Simulation summary

NbNi2Si2 (I4/mmm, No. 139) by r2SCAN => bulk modulus 208 GPa
Sr2Nb5O9 (P4/mmm) by r2SCAN => bulk modulus 198 GPa
NaZrS2 (R-3m, No. 166) by r2SCAN => bulk modulus 65 GPa
RbB6H (Pm-3m, No. 221) by r2SCAN => bulk modulus 128 GPa
NbSiAs (P4/nmm, No. 129) by PBE => bulk modulus 152 GPa
NaCl-type GdO by r2SCAN => bulk modulus 152 GPa
TaIrSi (Pnma, No. 62) by r2SCAN => bulk modulus 279 GPa
Cs2Sc2Sn3O10 (C2/m, No. 12) by r2SCAN => bulk modulus 108 GPa
CeSiBO5 (P31, No. 144) by r²SCAN+U => bulk modulus 156 GPa
RbCdScF6 (F-43m) by r2SCAN => bulk modulus 75 GPa
TiMo2H6 (Immm, No. 71) by r2SCAN => bulk modulus 192 GPa
CsC2N3 (R3, No. 146), spin-unpolarized by r2SCAN => bulk modulus 51 GPa
Ti9Sn2B2S6 (P-6m2, No. 187) by PBE => bulk modulus 137 GPa
HfTaMo2 (Fm-3m, No. 225) by PBE => bulk modulus 194 GPa
Nb5Al4C8 (R-3m, No. 166) by r2SCAN => bulk modulus 244 GPa
cubic CdO2 (Pa-3, No. 205) by r²SCAN+rVV10 => bulk modulus 132 GPa
YIr3Si2 (Imma, No. 74) by r2SCAN => bulk modulus 218 GPa
Al2Si2O7 (C2/m, No. 12) by r2SCAN => bulk modulus 195 GPa
PbMg2Se3 (P-3m1, No. 164) by r²SCAN+rVV10 => bulk modulus 63 GPa
Pr3Ni3Bi4 (I-43d, No. 220) by r2SCAN => bulk modulus 74 GPa
Li2MgMnF6 (R3) by r²SCAN+U => bulk modulus 73 GPa
Ba2BiRhN2 (Cmmm), no spin by r²SCAN+rVV10 => bulk modulus 55 GPa
L12 Pt3Pb by PBE => bulk modulus 172 GPa
SrTi(BO3)2 (P63/m) by r2SCAN => bulk modulus 120 GPa
CoFe4Al3O12 (R3) by r²SCAN+U => bulk modulus 226 GPa
LuYZr2N4 (P4/mmm, No. 123) by r2SCAN => bulk modulus 220 GPa
Gd2GaGe2 (P4/mbm, No. 127) by r2SCAN => bulk modulus 72 GPa
TaPt3 (P63/mmc, No. 194) by PBE => bulk modulus 262 GPa
EuMg (Pm-3m, No. 221) by PBE => bulk modulus 24 GPa
CsUS3 (R-3, No. 148) by r²SCAN+rVV10 => bulk modulus 32 GPa
CsCaFe4As4 (P4/mmm, No. 123) by r2SCAN => bulk modulus 47 GPa
ScNi4Al (F-43m, No. 216) by r2SCAN => bulk modulus 173 GPa